{"formula": "CaMg3Te4", "sg": "P4/mmm", "case": "reaction: release_Te", "xc": "the RPA on a reaction (on r²SCAN's orbitals)", "RPA reaction energy for release of solid tellurium [eV per Te atom]": 2.03}